DFT results

Crystal  Symmetry  System  Method  Remark  Diffusion activation energy at the equilibrium vacancy concentration under Ru-rich conditions [eV]  Diffusion activation energy at the equilibrium vacancy concentration under Al-rich conditions [eV]
ruthenium aluminide  Pm-3m, #221  vacancy-mediated migration of Mg, on Ru's site, paired with a vacancy of Ru, rich limits set by the pure elements or spontaneous vacancies, ignoring other compounds  optB86b-vdW on r2SCAN geometries  the same calculation in r2SCAN missed its lab check; an upper bound; diffusion in real samples may be far faster  3.72  2.46